Computed values

ZnAs₂ in Pa-3, No. 205
functional: DFT-r2SCAN
density: 6.037 g/cm³
mean nearest-neighbour distance: 2.445 angstrom
cell parameter a: 6.187 angstrom
minimum pair distance r_min around Zn sites: 2.596 angstrom
experiment: ZnAs2 (P21/c): density 5.08 g/cm³